Computed values

At the r²SCAN level, a C vacancy near the interface of SiO2 on 4H-SiC(1-100) (2.1 Å into the 4H-SiC from interface 2, at a site bonded to 4 Si) (remark: one site in one model; the defect moves or rebonds away from this site; the same calculation in HSE06 missed its lab check) shows a +2/+1 trap level above the valence band edge of 4H-SiC of 1.19 eV and a +1/0 trap level above the valence band edge of 4H-SiC of 1.91 eV.